| crystal | symmetry | functional | result |
|---|---|---|---|
| Ra2UO3N | Immm, orthorhombic | r2SCAN shifted to the HSE06 gap | refractive index at 589 nm (along a) 2.29; refractive index at 589 nm (along b) 2.07; refractive index at 589 nm (along c) 2.10 |
| MgHgS2 | Pna21 | r2SCAN shifted to the HSE06 gap | refractive index at 589 nm (along a) 2.49; refractive index at 589 nm (along b) 2.51; refractive index at 589 nm (along c) 2.51 |
| Pb2Cu(BO3)2 | P2_1/c, monoclinic | r2SCAN shifted to the HSE06 gap | refractive index at 589 nm (at 7° from c) 2.01; refractive index at 589 nm (along b) 2.11; refractive index at 589 nm (nearly perpendicular to the bc plane) 2.12 |
| Cs4UGe8O20 | P21/c | r2SCAN+U shifted to the HSE06 gap | refractive index at 589 nm (at 7° from a) 1.71; refractive index at 589 nm (nearly perpendicular to the ab plane) 1.72; refractive index at 589 nm (along b) 1.75 |
| LaSeCl | Pnma, orthorhombic | r2SCAN+rVV10 shifted to the HSE06 gap | refractive index at 589 nm (along a) 2.69; refractive index at 589 nm (along b) 2.70; refractive index at 589 nm (along c) 2.58 |
| CsRbCo2Br8 | P-1 | r2SCAN+U+rVV10 shifted to the HSE06 gap | refractive index at 589 nm (nearly perpendicular to the ac plane) 2.24; refractive index at 589 nm (at 6° from c) 2.36; refractive index at 589 nm (at 15° from a) 2.45 |
| MnP2O7 | P2_1/c, monoclinic | r2SCAN+U shifted to the HSE06 gap | refractive index at 589 nm (at 7° from a) 1.94; refractive index at 589 nm (along b) 2.04; refractive index at 589 nm (nearly perpendicular to the ab plane) 2.10 |
| Sr3O2(SO4) | Cmc21 | r2SCAN shifted to the HSE06 gap | refractive index at 589 nm (along a) 1.70; refractive index at 589 nm (along b) 1.68; refractive index at 589 nm (along c) 1.72 |
| SrBi2O3(TeO3) | R3, rhombohedral | r2SCAN shifted to the HSE06 gap + SOC | refractive index at 589 nm (across c) 2.42; refractive index at 589 nm (along c) 2.21 |
| YMgScSe4 | Imma, orthorhombic | r2SCAN+rVV10 shifted to the HSE06 gap | refractive index at 589 nm (along a) 2.72; refractive index at 589 nm (along b) 2.67; refractive index at 589 nm (along c) 2.70 |
| Ag(C8H6ON4S)(PF6) | Cm | r2SCAN+rVV10 shifted to the HSE06 gap | refractive index at 589 nm (at 49° from c) 1.72; refractive index at 589 nm (at 27° from a) 1.90; refractive index at 589 nm (along b) 1.92 |
| Cs2CdCrBr6 | I4/mmm, tetragonal | r2SCAN+U+rVV10 shifted to the HSE06 gap | refractive index at 589 nm (across c) 2.09; refractive index at 589 nm (along c) 2.92 |